DFT results

conversion of the ring species cyclo[CCHCHCHCHCH]* to cyclo[CCCHCHCHCH]* with release of H* onto Ru(10$\bar{1}$1); harmonic transition-state theory on optB88-vdW//rev-vdW-DF2 (remark: the same calculation in rev-vdW-DF2 missed its lab check on barriers); log10 k$_{fwd}$ (s⁻¹) at 200 °C 9.0; log10 k$_{fwd}$ (s⁻¹) at 300 °C 9.8; log10 k$_{fwd}$ (s⁻¹) at 400 °C 10.3; log10 of the backward rate constant in site⁻¹ s⁻¹ at 300 °C and unit coverages 7.2
CHNH* dissociation into CH* and NH* on Mo(111); harmonic transition-state theory on optB88-vdW//rev-vdW-DF2 (remark: the same calculation in rev-vdW-DF2 missed its lab check on barriers); log10 k$_{fwd}$ (s⁻¹) at 200 °C 9.2; log10 k$_{fwd}$ (s⁻¹) at 300 °C 9.8; log10 k$_{fwd}$ (s⁻¹) at 400 °C 10.3; log10 of the backward rate constant in site⁻¹ s⁻¹ at 300 °C and unit coverages 1.7